Ru(0001)-(2×2) with 0.25 ML of O in hcp sites, surface Ru atom (bonded to H and 9 Ru; 1.2 Å below the adsorbate-free surface's top heavy atom; one of 3 alike) beside intact adsorbed GaEt3, adsorption density 0.99 nm⁻² | r²SCAN ΔSCF on r²SCAN+rVV10 geometries (remark: its lab check passed, but had no case like this; at best metastable, as a reacted form is lower) | Ru 3d5/2 XPS peak position on a Fermi-referenced binding-energy scale calibrated with one measured line 279.57 eV | Ru 3d5/2 binding energy shift relative to the substrate peak -0.43 eV | initial-state part of BE(Ru 3d5/2) − BE(substrate Ru 3d5/2) -0.40 eV | final-state relaxation term in BE(Ru 3d5/2) − BE(substrate Ru 3d5/2) -0.03 eV
bare RuAl(110), surface Ru atom (bonded to H, 6 Al and 4 Ru, and to C of the adsorbate; 0.2 Å above the adsorbate-free surface's top heavy atom; one of 2 alike) beside reacted CoCp2 (split into C10H8Co (on Ru) and 2 × H (on Ru)), coverage 1.00 per nm² | r²SCAN ΔSCF on r²SCAN+rVV10 geometries (remark: its lab check passed, but had no case like this; its calibration, in a metal, may not carry over; other products may be lower) | Ru 3d5/2 XPS peak position on a Fermi-referenced binding-energy scale calibrated with one measured line 279.12 eV